DFT results

K2USnO6 in Fm-3m
functional: r²SCAN
distance to the next valence band: 0.00 eV

LiYAc2S5 in Cmc21
functional: r²SCAN
computed least direct gap: 1.60 eV
computed band gap with spin-orbit coupling: 1.43 eV

Ti₅TaIn₄ in P4/mmm, #123
functional: r²SCAN
electrons per atom (filled shells, Ti 3d): 2.9
band centre from the Fermi level (filled shells, Ti 3d): -1.44 eV
electrons per atom (filled shells, Ta 5d): 4.0
band centre from the Fermi level (filled shells, Ta 5d): -2.09 eV
electrons per atom (filled shells, In 5s): 1.1
band centre from the Fermi level (filled shells, In 5s): -6.35 eV

CaZrFe₄Si₄ in P4/mmm, #123
functional: r²SCAN
shear modulus: 61.2 GPa
Young's modulus: 158 GPa
Poisson ratio: 0.29
density: 5.17 g/cm³
hydrostatic bulk modulus: 124 GPa
universal anisotropy index: 1.7

NaLiS in P4/nmm
functional: r²SCAN
bulk over shear modulus: 1.45
longitudinal sound speed: 6.10 km/s
transverse sound speed: 3.66 km/s
mean sound speed: 4.05 km/s
Debye temperature: 465 K
minimum lattice thermal conductivity: 1.1 W/(m K)

Na5NpS5 in C2/m
functional: r²SCAN
distance to the next valence band of its spin: 0.21 eV

SmIr₂Si₂ in P4/nmm, #129
functional: r²SCAN
interband ε2 (0.5 eV): 40
interband ε2 (0.75 eV): 32
interband ε2 (1 eV): 36
interband ε2 (1.25 eV): 27
interband ε2 (1.5 eV): 18
interband ε2 (2 eV): 15

Cu₂TiGa in Fm-3m, #225
functional: r²SCAN
states at the Fermi level per eV per atom of its element (Cu 3d): 0.090
states at the Fermi level per eV per atom of its element (Ti 3d): 1.05
states at the Fermi level per eV per atom of its element (Ga 4s): 0.008
states at the Fermi level per eV per atom of its element (Ga 4p): 0.16

Ba₅Au₂O₂ in C2/m, #12
functional: r²SCAN+rVV10
interband ε2 (0.5 eV): 37
interband ε2 (0.75 eV): 26
interband ε2 (1 eV): 16
interband ε2 (1.25 eV): 13
interband ε2 (1.5 eV): 9.9
interband ε2 (2 eV): 4.9

SrCl2F8 in I422
functional: r²SCAN
quadrupole coupling size (Cl): 155 MHz
highest NQR line (Cl): 77.3 MHz
field gradient Vzz (F): 23.4 ×10²¹ V/m²
field gradient's asymmetry (F): 0.06

MgPtO₃ in R3c, #161
functional: r²SCAN
mean Bader charge (Mg): 1.76 e
mean Bader charge (Pt): 1.58 e
mean Bader charge (O): -1.11 e

ScTiAu₆ in Pmm2, #25
functional: r²SCAN
elastic constant (C11): 233 GPa
elastic constant (C12): 108 GPa
elastic constant (C13): 101 GPa
elastic constant (C22): 188 GPa
elastic constant (C23): 129 GPa
elastic constant (C33): 242 GPa

Sc₃TeSe in P2₁/m, #11
functional: r²SCAN
electrons per atom (filled shells, Sc 3d): 2.0
band centre from the Fermi level (filled shells, Sc 3d): -2.00 eV
electrons per atom (filled shells, Te 5s): 1.7
band centre from the Fermi level (filled shells, Te 5s): -12.83 eV
electrons per atom (filled shells, Te 5p): 4.6
band centre from the Fermi level (filled shells, Te 5p): -4.52 eV

Mg₃RhSn₂ in Immm, #71
functional: r²SCAN
permittivity at 633 nm (ε1): -2.5
permittivity at 633 nm (ε2): 15

SrZrBi2 in R-3m
functional: r²SCAN+rVV10
reflectance (450 nm): 40 %
reflectance (550 nm): 34 %
reflectance (633 nm): 33 %
reflectance (650 nm): 34 %

YAgAu in Cmcm, #63
functional: r²SCAN
field gradient Vzz (Y): 0.54 ×10²¹ V/m²
field gradient's asymmetry (Y): 0.57
field gradient Vzz (Ag): -1.84 ×10²¹ V/m²
field gradient's asymmetry (Ag): 0.51

CsTlMnBr4 in P21/m
functional: r²SCAN+U+rVV10
sizes of spin moments (with spin-orbit coupling, Mn): 4.38 μB

SrPb₂(BO₃)₂ in P-3, #147
functional: r²SCAN+rVV10
electrons per atom (filled shells, Pb 6s): 1.7
band centre from the valence band top (filled shells, Pb 6s): -5.50 eV
electrons per atom (filled shells, Pb 6p): 1.1
band centre from the valence band top (filled shells, Pb 6p): -2.59 eV
electrons per atom (filled shells, B 2p): 1.0
band centre from the valence band top (filled shells, B 2p): -4.07 eV

VO₂(A) in P4/ncc, #130
functional: r²SCAN+U
mean Bader basin volume (V): 7.2 Å³
mean Bader basin volume (O): 13.2 Å³

YIr₂Zn₃ in P6/mmm, #191
functional: r²SCAN
states at Fermi level with spin-orbit coupling: 0.33 per eV per atom
cohesive energy with spin-orbit coupling: 4.11 eV/atom

La₂MnNi₃As₄ in P-4m2, #115
functional: r²SCAN
states at the Fermi level: 0.38 per eV per atom

Rb6TeO6 in R-3
functional: r²SCAN
elastic constant (C15): -6.6 GPa

Tb₃CuSiS₇ in P6₃, #173
functional: r²SCAN
electrons per atom (filled shells, Tb 5d): 1.8
electrons per atom (filled shells, Cu 3d): 9.7
band centre from the valence band top (filled shells, Cu 3d): -1.78 eV
electrons per atom (filled shells, Si 3p): 2.2
electrons per atom (filled shells, S 3p): 4.7
band centre from the valence band top (filled shells, S 3p): -2.79 eV

Rb₃Tl₃AgCl₈ in C2/m, #12
functional: r²SCAN+rVV10
sizes of spin moments (with spin-orbit coupling, Ag): 0.39 μB